When CHC adsorbed on N/Ti-terminated TiN(100) (1.07 nm² cell) is calculated with rev-vdW-DF2 (remark: not checked against measurements; the surface itself rearranges), the mean energy of formation per adsorbate from CH4(g) and H2(g) at 5.6 per nm² is 4.23 eV, the mean energy of formation per adsorbate from CH4(g) and H2(g) at 7.5 per nm² is 4.32 eV and the mean energy of formation per adsorbate from CH4(g) and H2(g) at 9.3 per nm² is 4.45 eV. When a Zn atom (bonded to 4 O; 3.11 Å from the defect) at interstitial H (charge +1; as a hydroxyl; nearest metals Zn at 2.4 Å, In at 2.8 Å, Zn at 2.8 Å, Zn at 2.8 Å and In at 2.9 Å) in amorphous In-Zn oxide (In:Zn = 1:5) is calculated with HSE06 on r2SCAN geometries (remark: such values missed their lab check; a learned potential made the glass; includes a lasting rearrangement of the glass), the C_Q (e²qQ/h) of ⁶⁷Zn is 23.8 MHz. When hydrogen interstitial (H_i) in amorphous Ga2O3 (180-atom sample no. 1) is calculated with r2SCAN + transition-state theory (remark: a learned potential made the glass; the activation energy is too high, to judge by measurements), the Arrhenius activation energy of the defect diffusivity (q = +1, 100–400 °C) is 1.32 eV and the lg(D0 / cm² s⁻¹), charge state +1, Arrhenius fit over 100–400 °C is -0.6. We ran LC-ωPBE-D3(BJ)/SMD//B3LYP-D4 on the aqueous cleavage of the Si-N bond of Si(NHSiH3)(OH)2-NHSiH3 (a cluster model of silicon nitride) by HF2⁻ (3 further explicit waters, etchant at 1 mol/L, associative path) (remark: this method missed its lab check) and found that its ΔGRC relative to isolated reactants (T = 25 °C) is 14.3 kJ mol⁻¹, its activation free energy from the separated reactants to the first transition state (Si–F bond formation) at 25 °C is 58.8 kJ mol⁻¹, its Gibbs energy of the addition intermediate at 25 °C measured from the isolated reactants is 8.5 kJ mol⁻¹, its relative free energy of TS2 at 25 °C (Si-N cleavage, separated reactants taken as zero) is 16.9 kJ mol⁻¹ and its relative Gibbs energy of the post-reaction complex (25 °C, separated reactants as zero) is -4.9 kJ mol⁻¹. When the reaction OH* + pyrrole → NC4H4* + H2O on OH-terminated amorphous Al2O3 (7.2 OH nm⁻²) (1.11 nm² cell, gas at 10 Pa) is calculated with transition-state theory on r2SCAN+rVV10 (remark: this method missed its lab check on sticking probabilities; one patch of a glass that a learned potential made; other bonds change too; the slab has a lower form), the log10 of the reverse rate constant in s⁻¹ at 250 °C is 12.2 and the log10 of the probability of reaction per gas-surface collision at 250 °C is -10.8. When the Σ35 (513)[11-2] symmetric tilt grain boundary in fcc Au is calculated with DFT (PBEsol) (remark: the same calculation in r2SCAN missed its lab check), the interfacial energy of the grain boundary is 0.531 J/m2. We ran harmonic transition-state theory on RPBE//rev-vdW-DF2 on the reaction MoO2Br2* + Si* → MoO2Br* + SiBr* on Si-terminated tetragonal MoSi2(112) precovered with 12.1 O per nm² (1.24 nm² cell) (remark: the surface itself rearranges; the layer has a lower arrangement that the search missed; the barrier may be too high, as the path starts above the reactants' lowest state; the saddle has no imaginary mode on a rigid slab; the layer rearranges into a higher form than its reference, and a lower one may exist; may include a further rebuilding of the surface) and found that its log10 of the reverse reaction rate per site in s⁻¹ at unit coverages and 300 °C is -18.5. When PF3⁻ formation from IrH(PF3) by gas-phase DEA with loss of neutral IrH is calculated with r2SCAN-D4//ωB97X-D3(BJ) (remark: not checked against measurements; includes a large, rough spin-orbit shift), the thermochemical threshold Eth(0 K) is 2.68 eV. When an m-Hf0.5Zr0.5O2 (100) slab in vacuum (P21/c, 6 cation layers) (Hf and Zr in alternate planes, 2×1 cell, bare) is calculated with r2SCAN+rVV10 (remark: not checked against measurements), the average bond distance in metal layer 1 counting inward from the surface (mean of top and bottom) is 2.078 Å, the average bond distance in metal layer 2 counting inward from the surface (mean of top and bottom) is 2.130 Å and the average bond distance in metal layer 3 counting inward from the surface (mean of top and bottom) is 2.135 Å. We ran r2SCAN + T-matrix and Boltzmann transport on substitutional In on the Zn site in wurtzite ZnO (space group P6_3mc) (charge +1, no free-carrier scattering, 1e20 defects/cm³, averaged over directions) (remark: this method missed its lab check on dopants that give free carriers; the defect's scattering is probably a little low) and found that its phonon thermal conductivity kph at room temperature for a Casimir length of 20 nm is 9.81 W/mK, its phonon thermal conductivity kph at room temperature for a Casimir length of 100 nm is 18.0 W/mK and its phonon thermal conductivity kph at room temperature for a Casimir length of 1000 nm is 27.6 W/mK. We ran r2SCAN+rVV10//rev-vdW-DF2 on the reaction RuCp2* → Ru(cyclo[CCHCHCHCH])(Cp)* + H* on Al-terminated RuAl(100) (remark: this method puts whole depositions too far uphill) and found that its reaction energy at infinite separation of the adsorbed species is -1.16 eV. When butanal adsorbed on amorphous SiO2 with 4.1 Si-CH3 per nm² (coverage 0.69 per nm², intact) is calculated with r2SCAN+rVV10 (remark: not checked against measurements; one small patch, and a learned potential made the glass; at best metastable, as a reacted form is lower in r2SCAN+rVV10), the Ead (negative values indicate attraction to the surface) is -0.55 eV. We ran HSE06 on r2SCAN+rVV10 geometries on a freestanding (111)-oriented film of cubic HfO2 (P-43m, 3 cation layers thick) (bare, held to its symmetry) (remark: not checked against measurements; keeps its phase only while its symmetry is held; the k-mesh can miss a band edge) and found that its ionization energy of the surface with the higher vacuum level is 7.78 eV, its IE (lower-E_vac face) is 7.76 eV, its electron affinity of the surface with the higher vacuum level is 2.02 eV, its electron affinity (E_vac − EC), lower-E_vac surface is 2.00 eV and its theoretical band gap Eg (counting any surface states) is 5.8 eV. When P on F's site in CaF2 (space group Fm-3m) is calculated with r2SCAN with HSE06 band edges (remark: an unsure finite-size correction; the host's gap may be too narrow), the ε(+4/+2) − Ev is 3.77 eV and the Ec − ε(+4/+2) is 5.68 eV. We ran r2SCAN+rVV10 on the reaction PH3 → PH2* + H* (with the H going to the surface's N or O, opening one of the surface's Si-N bonds) on NH2/OH/NH-terminated amorphous Si2N2O (1.7, 3.4 and 3.4 groups/nm², respectively) (1.18 nm² cell) (remark: one patch of a glass that a learned potential made; the slab has a lower form) and found that its H–N separation at the saddle point for the bond that forms is 1.03 Å, its P–Si separation at the saddle point for the bond that forms is 3.18 Å, its dTS(P–H) of the bond cleaved in the reaction is 2.56 Å, its dTS(N–Si) of the bond cleaved in the reaction is 1.91 Å, its lower bound on the imaginary frequency of the transition state is 137 cm-1 and its zero-point energy correction to the transition-state energy relative to the separated reactants is 0.11 eV. We ran r2SCAN+rVV10 on double-layer α-In2Se3 with an AbBcA lower layer (4-fold side down) and a BaCcB upper layer (4-fold side up) (at +2% biaxial strain, sites lettered from the bottom, anions in capitals) (remark: not checked against measurements) and found that its d_int (distance between the layers' facing atomic planes) is 3.018 Å, its potential step ΔV (upper minus lower vacuum) is 17.2 mV, its interlayer shear mode (SM) frequency for rigid layers is 13.1 cm-1, its LB mode frequency (rigid-layer approximation) is 21.7 cm-1, its change in average atomic-site electrostatic potential from the bottom layer to the top layer is 17.0 mV and its sheet density of electrons donated by the lower layer to the upper layer is -0.80 ×10¹² cm⁻². When the reaction Mg* + 2 Cl* + 2 HCOOH(g) → Mg vacancy + Mg(HCOO)2(g) + 2 HCl(g) at a top Mg atom (originally bonded to 5 Cl) on MgCl2(10-14) (1.56 nm² cell) is calculated with r2SCAN+rVV10 (remark: this method missed its lab check on which materials etch), the energy change of the overall reaction per etched atom is 2.91 eV. We ran DFT (PBEsol) on perovskite LaScO3 ((001) film at +1% biaxial strain, space group P21/m) (remark: not checked against measurements) and found that its strain energy E_strain relative to the zero-stress cell is 12.8 meV per formula unit and its mean of the two in-plane principal stresses (tension taken as positive) is 2.9 GPa. When a single water molecule incorporated molecularly or as two hydroxyl groups in amorphous indium gallium zinc oxide (In:Ga:Zn = 3:2:1) (at a site beside a void where it rests at charge 0 as two hydroxyls, with O bonded to Zn at 2.08 Å, In at 2.13 Å, In at 2.25 Å, and O bonded to In at 2.13 Å, In at 2.46 Å, Fermi level at the conduction band minimum, against water vapour) is calculated with DD-PBE0 (remark: a learned potential made the glass; not checked against measurements, and a related check on crystals missed; without dispersion; one site in one model), the formation energy in charge state 0 is -0.29 eV. When the reaction O-H* + MoO2Cl2 → O-MoO2Cl* + HCl at a full inhibitor layer of 3-hexyne (bound by hexyne + H* → C6H11*; 2.7 per nm²) on OH-terminated amorphous TiO2 (4.1 OH nm⁻²) (1.46 nm² cell, gas at 10 Pa) is calculated with transition-state theory on r2SCAN+rVV10 (remark: not checked against measurements; one patch of a glass that a learned potential made; the separated products may be too high; with estimated vibrations), the kB T² d ln k_des/dT for the gaseous product at 400 °C is 0.41 eV, the log10(A_des / s⁻¹) for the gaseous product at 400 °C is 15.0 and the base-10 logarithm of the product desorption rate constant in s⁻¹ at 400 °C is 11.9. We ran DFT (r2SCAN) on Al at the Σ9 (221)[1-10] symmetric tilt grain boundary in fcc Cu (one solute atom per 0.77 nm²) (remark: this method missed its lab check) and found that its solute binding energy at the most stable site relative to a substitutional site in bulk Cu, negative if bound is -0.02 eV. We ran DD-RSH-CAM on substitutional F on the O site in hexagonal GeO2 and found that its shortest F–Ge bond length, q = +1 is 1.83 Å, its displacement of F from the lattice site in charge state +1 is 0.18 Å, its shortest F–Ge bond length, q = -1 is 1.83 Å and its displacement of F from the lattice site in charge state -1 is 1.50 Å. We ran r2SCAN + defect scattering theory on an interstitial Cl atom in NbSi2 (space group P6_222) (remark: not checked against measurements; a host atom left its site as it relaxed; another form has nearly the same energy) and found that its orientationally averaged specific residual resistivity (dilute limit) is 81.3 μΩ cm per at.%, its a-axis residual resistivity per atomic percent in the dilute limit is 90.9 μΩ cm per at.% and its residual resistivity increase per at.% of defects along [001], dilute limit is 62.2 μΩ cm per at.%. We ran LAK on r2SCAN geometries on an In atom (bonded to 5 O; 3.91 Å from the defect) at an O vacancy holding one H (charge +1; as H on metal; the missing O was bonded to 1 In and 2 Ga; nearest metals Ga at 2.1 Å, Ga at 2.5 Å, In at 3.1 Å, Ga at 3.2 Å and Ga at 3.6 Å) in a-InGaO (In:Ga = 2:1) (remark: such values missed their lab check, which had only other elements; a learned potential made the glass) and found that its ¹¹⁵In quadrupolar coupling constant C_Q is 210 MHz. When the gas-phase reaction GeMe2(OMe)2 → GeMe(OMe)2 + Me is calculated with PBE0-D3(BJ), the DH_298 (bond dissociation enthalpy) is 328.1 kJ mol⁻¹ and the molar reaction entropy Δ_rS_m at 298 K and 1 bar is 170 J/(mol K). When HF2⁻-mediated Si–Ge bond scission in the SiGe model cluster SiH(GeH3)F-GeH3 in water (3 further explicit waters, etchant at 1 mol/L, associative path) is calculated with PBE0-D3(BJ)/SMD//B3LYP-D4 (remark: this method missed its lab check; no saddle was found, so a constrained structure stands in for it), the activation free energy from the separated reactants to the first transition state (Si–F bond formation) at 25 °C is 37.9 kJ mol⁻¹ and the relative free energy of TS2 at 25 °C (Si-Ge cleavage, separated reactants taken as zero) is 63.0 kJ mol⁻¹. When an O atom (bonded to 1 In, 1 Ga and 1 Zn at 1.83 to 2.06 Å) in amorphous In-Ga-Zn oxide (In:Ga:Zn = 3:1:1) (defect-free, quenched sample 3) is calculated with HSE06 on r2SCAN geometries (remark: such values missed their lab check; a learned potential made the glass), the ¹⁷O quadrupole coupling C_Q (eQV_zz/h) is 5.90 MHz. When the gas-phase reaction GaH2Cl → GaH2 + Cl is calculated with CCSD(T)//PBE0-D3(BJ) (remark: not checked against measurements), the DH_298 (bond dissociation enthalpy) is 443.7 kJ mol⁻¹. We ran r2SCAN+rVV10 on butanethiol adsorbed on hydroxylated rutile SnO2(110), with 4.7 terminal OH and 4.7 bridging OH per nm² (1.29 nm² cell) (remark: sensitive to the slab's thickness) and found that its shortest sulfur–hydrogen distance, from the molecule to the surface is 2.29 Å and its total Bader charge of the adsorbed molecule is 0.05 e. We ran DFT (PBEsol) on La,Y-codoped polar orthorhombic (Pca2_1) ZrO2 with La on 3.12% and Y on 3.12% of the cation sites and compensating vacancies on 1.56% of the O sites (stress-free, one quasi-random Zr30LaYO63 cell, single domain, axis 1 the long one and 3 along the polarization as counted from fluorite) (remark: not checked against measurements) and found that its elastic modulus C11 is 346 GPa, its elastic modulus C22 is 348 GPa, its elastic modulus C33 is 345 GPa, its elastic modulus C23 is 116 GPa, its elastic modulus C13 is 109 GPa and its elastic modulus C12 is 138 GPa. We ran HSE06 on r2SCAN geometries on an O atom (bonded to 2 In and 2 Zn; 3.86 Å from the defect) at interstitial H (charge -1; as H on metal; nearest metals In at 1.8 Å, Zn at 1.8 Å, Ga at 2.8 Å, In at 2.9 Å and Zn at 3.0 Å) in a-InGaZnO (In:Ga:Zn = 4:2:3) (remark: such values missed their lab check; a learned potential made the glass; usually not the lowest form at this charge) and found that its ¹⁷O quadrupole coupling C_Q (eQV_zz/h) is -1.78 MHz. We ran r2SCAN ΔSCF on Si on In's site next to interstitial O in bixbyite In2O3 (space group Ia-3) (charge -1, on the In site with 6 O at 2.13 to 2.23 Å, atom: O with 1 Si at 1.63 Å and 3 In at 2.15 to 2.37 Å, part of the defect) (remark: such values missed their lab check) and found that its EB(O 1s) − EB(O 1s, perfect crystal) is -0.05 eV, its initial-state contribution to the O 1s core-level shift relative to the perfect crystal is -0.76 eV and its screening contribution to the O 1s binding-energy shift with respect to the pristine crystal is 0.71 eV.